First-principles data

According to HSE06 hybrid DFT, Mg₄ZnO₅ [I4/mmm, #139] has a smallest HSE06 direct gap between the first and second conduction bands near the band edge (up to 5 eV) of 2.39 eV.
At the HSE06 hybrid DFT level, TaIO₅ [Pm, #6] shows a smallest HSE06 direct gap between the first and second conduction bands near the band edge (up to 5 eV) of 1.14 eV.
At the HSE06 hybrid DFT level, calcite-type GaBO₃ [R3̄c, #167] shows a smallest HSE06 direct gap between the first and second conduction bands near the band edge (up to 5 eV) of 2.19 eV.
At the HSE06 hybrid DFT level, BaGeSiO5 [P212121] (carriers: electrons) shows a smallest HSE06 direct gap between the first and second conduction bands near the band edge (up to 5 eV) of 0.60 eV.
According to HSE06 hybrid DFT, SrNb₆O₁₆ [Amm2, #38] has a smallest HSE06 direct gap between the first and second conduction bands near the band edge (up to 5 eV) of 0.08 eV.
At the HSE06 hybrid DFT level, PoO(TeO₃) [C2/c, #15] shows a smallest HSE06 direct gap between the first and second conduction bands near the band edge (up to 5 eV) of 0.28 eV.
At the HSE06 hybrid DFT level, melilite-type Ba₂MgGe₂O₇ (carriers: electrons) shows a smallest HSE06 direct gap between the first and second conduction bands near the band edge (up to 5 eV) of 1.86 eV.
At the HSE06 hybrid DFT level, ZnGa4SnSi3O15 [P21/m] (carriers: electrons) shows a smallest HSE06 direct gap between the first and second conduction bands near the band edge (up to 5 eV) of 1.43 eV.
At the HSE06 hybrid DFT level, inverse spinel Mg₂TiO₄ [Imma, #74] shows a smallest HSE06 direct gap between the first and second conduction bands near the band edge (up to 5 eV) of 0.62 eV.
According to HSE06 hybrid DFT, InPO₄ [Pnma, #62] (carriers: electrons) has a smallest HSE06 direct gap between the first and second conduction bands near the band edge (up to 5 eV) of 1.76 eV.
At the HSE06 hybrid DFT level, PbAs₂O₆ [C2/c, #15] shows a smallest HSE06 direct gap between the first and second conduction bands near the band edge (up to 5 eV) of 0.24 eV.
According to HSE06 hybrid DFT, Ga4Al2O9 [C2/m] has a smallest HSE06 direct gap between the first and second conduction bands near the band edge (up to 5 eV) of 2.69 eV.
At the HSE06 hybrid DFT level, Sr₅(AsO₄)₃F apatite (carriers: electrons) shows a smallest HSE06 direct gap between the first and second conduction bands near the band edge (up to 5 eV) of 1.64 eV.
At the HSE06 hybrid DFT level, PbSb2O6 [P-31m] shows a smallest HSE06 direct gap between the first and second conduction bands near the band edge (up to 5 eV) of 2.03 eV.
According to HSE06 hybrid DFT, Mg₄Zn₃O₇ [Cmmm, #65] (carriers: electrons) has a smallest HSE06 direct gap between the first and second conduction bands near the band edge (up to 5 eV) of 1.23 eV.
According to HSE06 hybrid DFT, Ba₃(AsO₄)₂ [R3̄m, #166] has a smallest HSE06 direct gap between the first and second conduction bands near the band edge (up to 5 eV) of 0.79 eV.
At the HSE06 hybrid DFT level, BeSiN₂ [Pmc2₁, #26] shows a smallest HSE06 direct gap between the first and second conduction bands near the band edge (up to 5 eV) of 0.04 eV.
According to HSE06 hybrid DFT, Nd₂Si₃O₉ [P6₃/mcm, #193] (remark: without spin-orbit coupling) has a smallest HSE06 direct gap between the first and second conduction bands near the band edge (up to 5 eV) of 0.25 eV.
At the HSE06 hybrid DFT level, BaSi4O9 [Ama2] (carriers: electrons) shows a smallest HSE06 direct gap between the first and second conduction bands near the band edge (up to 5 eV) of 1.15 eV.
According to HSE06 hybrid DFT, BaMg2CdGa2Ge2O10F2 [C2] (carriers: electrons) has a smallest HSE06 direct gap between the first and second conduction bands near the band edge (up to 5 eV) of 1.51 eV.
At the HSE06 hybrid DFT level, calcite-type ZnCO₃ shows a smallest HSE06 direct gap between the first and second conduction bands near the band edge (up to 5 eV) of 0.13 eV.
At the HSE06 hybrid DFT level, Ba₂(SO₄)₂·H₂O [P3₁21, #152] (carriers: electrons) shows a smallest HSE06 direct gap between the first and second conduction bands near the band edge (up to 5 eV) of 0.48 eV.
According to HSE06 hybrid DFT, ScGaO₃ [C2/m, #12] has a smallest HSE06 direct gap between the first and second conduction bands near the band edge (up to 5 eV) of 0.68 eV.
According to HSE06 hybrid DFT, PtTiS4 [P-3m1] (carriers: electrons) has a smallest HSE06 direct gap between the first and second conduction bands near the band edge (up to 5 eV) of 1.33 eV.
At the HSE06 hybrid DFT level, Ga2TaSbO8 [Imm2] shows a smallest HSE06 direct gap between the first and second conduction bands near the band edge (up to 5 eV) of 0.50 eV.
At the HSE06 hybrid DFT level, Si(SO4)2 [P21/c] (carriers: electrons) shows a smallest HSE06 direct gap between the first and second conduction bands near the band edge (up to 5 eV) of 1.45 eV.
At the HSE06 hybrid DFT level, Al₂Ge₃O₉ [P1̄, #2] (carriers: electrons) shows a smallest HSE06 direct gap between the first and second conduction bands near the band edge (up to 5 eV) of 2.58 eV.
According to HSE06 hybrid DFT, Si₂O₃Cl₂ [R3̄, #148] (carriers: electrons) has a smallest HSE06 direct gap between the first and second conduction bands near the band edge (up to 5 eV) of 1.03 eV.
At the HSE06 hybrid DFT level, BaMg₃Ga₂Ge₂O₁₀ClF [P2₁, #4] (carriers: electrons) shows a smallest HSE06 direct gap between the first and second conduction bands near the band edge (up to 5 eV) of 1.36 eV.
At the HSE06 hybrid DFT level, BaMg₂ZnGa₂Ge₂O₁₀F₂ [C2, #5] (carriers: electrons) shows a smallest HSE06 direct gap between the first and second conduction bands near the band edge (up to 5 eV) of 1.46 eV.